compound, symmetry, functional, result
Bi2GeTeO8, P-1, GGA-PBEsol, V/N 12.2 A^3/atom
Na4Co3Ti2O10, "P-1, no. 2", r2SCAN+U, magnetic moment 0.05 μB/atom
Re6BeB2, "P6222, no. 180", r2SCAN meta-GGA, crystal density 18.16 g cm⁻³; energy relative to competing phases 5 meV atom⁻¹; cohesive energy 7.10 eV/atom; density of states at the Fermi energy 0.42 per eV per atom
Heusler Ni2VSn, -, GGA-PBEsol, magnetic moment 0.00 μB/atom
RbIO4, I41/a, r2SCAN meta-GGA, formation energy -0.75 eV/atom
Ti2WO6, "P42/mnm, no. 136", r2SCAN meta-GGA, formation energy -2.86 eV/atom
Na2PtP2, P21/c, r2SCAN+rVV10, formation energy -0.69 eV/atom
Li2FePdO4, I-4m2, r2SCAN meta-GGA, magnetic moment 0.00 μB/atom